We ran PBE0-D3(BJ)//ωB97X-D3(BJ) on the ligand-exchange pathway from WHF5 + SiH4 to WH2F4 + SiH3F in the gas phase (remark: not checked against measurements) and found that its enthalpy of reaction at 298 K is -31.9 kJ mol⁻¹.

When the ligand-exchange pathway from AlH(CH3)2 + BBr3 to AlH(CH3)Br + BBr2CH3 in the gas phase is calculated with CCSD(T)//ωB97X-D3(BJ) (remark: not checked against measurements), the enthalpy of reaction at 298 K is -118.8 kJ mol⁻¹.

We ran CCSD(T)//ωB97X-D3(BJ) on the gas-phase protolysis Ti(N(CH3)2)2Cl2 + N2H4 → Ti(N(CH3)2)(NH2NH)Cl2 + HN(CH3)2 (remark: the same calculation in ωB97M-V missed its lab check on transition metals' reaction enthalpies) and found that its enthalpy of reaction at 298 K is -20.1 kJ mol⁻¹.

We ran CCSD(T)//ωB97X-D3(BJ) on the gas-phase ligand exchange TiH2F2 + BH3 → TiH3F + BH2F (remark: not checked against measurements) and found that its enthalpy of reaction at 298 K is 87.2 kJ mol⁻¹.

When the formation of B(CH3)2(N(CH3)2) and SiH3CH3 from B(CH3)3 and SiH3N(CH3)2 by gas-phase ligand exchange is calculated with PW6B95-D3(BJ)//ωB97X-D3(BJ) (remark: not checked against measurements), the enthalpy of reaction at 298 K is -82.9 kJ mol⁻¹.

We ran PBE0-D3(BJ)//ωB97X-D3(BJ) on the vapor-phase protolysis SiF2(CH3)(N(CH3)2) + HF -> SiF3N(CH3)2 + CH4 and found that its enthalpy of reaction at 298 K is -136.1 kJ mol⁻¹.

We ran ωB97M-V//ωB97X-D3(BJ) on the gas-phase oxidative addition Ir(MeCp) + Cl2 → Ir(MeCp)Cl2 (remark: this method missed its lab check on transition metals' reaction enthalpies; strong spin-orbit coupling is left out) and found that its enthalpy of reaction at 298 K is -582.1 kJ mol⁻¹, its ΔG_r at 1 bar and 100 °C is -518.0 kJ mol⁻¹, its ΔG_r at 1 bar and 200 °C is -500.3 kJ mol⁻¹, its ΔG_r at 1 bar and 300 °C is -482.6 kJ mol⁻¹ and its ΔG_r at 1 bar and 400 °C is -465.0 kJ mol⁻¹.

When the silyl-transfer reaction MoO2I2 + SiH2Cl2 → MoO2(SiHCl2)I + HI in the gas phase is calculated with PBE0-D3(BJ)//ωB97X-D3(BJ) (remark: not checked against measurements; a species has a lower, rearranged form), the enthalpy of reaction at 298 K is 113.3 kJ mol⁻¹.